Within GW (G0W0 from PBE), ScTaO4 (P-4m2) (at 4.5 GPa) is found to have a calculated E_gap of 3.82 eV.